DFT results

Q: What does SCAN give for ordered Mg₀.₇₅Cd₀.₂₅ in Pm3̄m (uniaxial [001] strain of +1.6%)?
A: The calculated band gap is 0.00 eV.